First-principles data

compound & symmetry & theory & remark & elastic constant C11 [GPa] & elastic constant C12 [GPa] & elastic constant C13 [GPa] & elastic constant C33 [GPa] & elastic constant C44 [GPa] \\
\hline
ZrMo2S8 & P-3m1 & r2SCAN+D3(BJ) & doubtful: the cell is unstable against strain in DFT & -62.85 & 186.3 & 16.92 & 21.08 & -115.1 \\